DFT results

At the rev-vdW-DF2//r²SCAN+rVV10 level, the reaction Mo(C6H6)(C6H6·H)* + H2 → Mo(C6H6·H)(H2)* + C6H6 (with the co-reactant's H-H bond parted) on methylated amorphous SiO2 (a model of SiOCH), with 2.8 Si-CH3 and 1.4 OH per nm², carrying the product of O-H* + Mo(C6H6)2 → O-Mo(C6H6)(C6H6·H)* (1.45 nm² cell) (remark: not checked against measurements; one patch of a glass that a learned potential made; the slab may have a lower form) shows a reaction energy between isolated reactants and isolated products of 0.59 eV.

At the r²SCAN+rVV10 level, the reaction [C4H9S]* + MoCl5 → Cl* + [C4H9S]MoCl4 at a full inhibitor layer of butanethiol (bound by BuSH → C4H9S* + ½ H2; 6.1 per nm²), less one molecule per cell, on clean W(110) (1.48 nm² surface unit cell) (remark: not checked against measurements; the reference layer relaxed to a lower form) shows a reaction energy between isolated reactants and isolated products of 0.14 eV.

According to r²SCAN+rVV10, the reaction Ru(C6H6)(chd) → Ru(chd)* + C6H6* (Ru(C6H6)(chd) = (benzene)(1,3-cyclohexadiene)ruthenium) on bare Cu(111) (0.88 nm² cell) (remark: not checked against measurements) has a reaction energy with the products still adsorbed, referenced to the separated reactants of -0.97 eV.

According to optB88-vdW//r²SCAN+rVV10, the reaction RuCp2 → Ru(C5H5)* + C5H5* (RuCp2 = bis(cyclopentadienyl)ruthenium) on bare amorphous Al2O3 (1.11 nm² cell) (remark: not checked against measurements; one patch of a glass that a learned potential made) has a reaction energy with the products still adsorbed, referenced to the separated reactants of 0.24 eV.